Calculations on BaSr2Cr2O6 (space group I4/mmm) with r²SCAN yield a largest local magnetic moment (spin contribution) of 2.810 μ_B. With r²SCAN, we obtain for SrMn₂VO₆ (space group #12) a largest local magnetic moment (spin contribution) of 3.900 μ_B. With r²SCAN, we obtain for NaFeSn2O6 (space group C2/c) (+1.6% biaxial strain in the (001) plane) (remark: not the ground state) a largest local magnetic moment (spin contribution) of 4.124 μ_B, an energy difference ΔE with respect to the unstrained lattice of 2.171 meV per atom and an average of the two in-plane principal stresses (tension taken as positive) of 1.680 GPa. With LDA, we obtain for Ca₂FeSnO₆ (space group #123) a largest local magnetic moment (spin contribution) of 2.762 μ_B. With r²SCAN, we obtain for Mn₃AgO₄ (space group #167) a largest local magnetic moment (spin contribution) of 4.270 μ_B. With r²SCAN, we obtain for MnGeO₃ (space group #161) (at p = 2.5 GPa) (remark: not the ground state) a largest local magnetic moment (spin contribution) of 4.528 μ_B. As measured, MnGeO3 (orthopyroxene (enstatite type), Pbca) at ambient pressure has an ordered moment of 4.37 μB (for Mn, 1.1 K, first Mn sublattice, neutron diffraction). Calculations on VMoGe4 (space group P6222) with PBE yield a largest local magnetic moment (spin contribution) of 0.320 μ_B. Calculations on a sheet of V2Cl3Br3 (on the lattice of Ti2Cl3Br3) with PBE yield a largest local magnetic moment (spin contribution) of 1.760 μ_B. With SCAN, we obtain for CdMnSeTe (space group #160) (uniaxial strain ε = -1% along [0001]) (remark: not the ground state) a largest local magnetic moment (spin contribution) of 4.438 μ_B. With r2SCAN+rVV10, we obtain for orthorhombic FeSe (space group #67) a largest local magnetic moment (spin contribution) of 2.887 μ_B. Calculations on a 2D sheet of CoC₂N₂S₂ (both in-plane lattice constants changed by +3%) with LDA yield a largest local magnetic moment (spin contribution) of 0.732 μ_B, an energy difference ΔE with respect to the unstrained lattice of 12.07 meV per atom and a mean in-plane stress (σxx + σyy)/2 (negative in compression) of 2.572 N/m. Calculations on V5Mn2B7 (space group Cmmm) with PBE yield a largest local magnetic moment (spin contribution) of 0.490 μ_B.